DFT results

LDA predicts that a (101)-oriented surface of ZnCr4V5 (#123) (5.7 Å film) has an E_vac − E_F of 3.90 eV. PBEsol predicts that MnNaKH6 (#216) has an atomic volume of 12.8 A^3/atom. LDA gives Ta_Hf in HfSc4N4 (#87) (1 in 4) a density of states N(E) averaged over approximately E_F ± 0.4 eV of 0.350 states/eV per atom. rVV10 gives BaV2F12 (P1) a Hill shear modulus of 5.34 GPa, a VRH-averaged elastic modulus E of 14.67 GPa and a VRH Poisson's ratio of 0.374.